Crystal  Space group  Method  Remark  Energy of mixing from CuI and CuCl in the F-43m structure [meV/atom]
Cu2ICl  P-4m2  DFT (LDA)  doubtful: the cell and its end members may not have kept one structure  30.21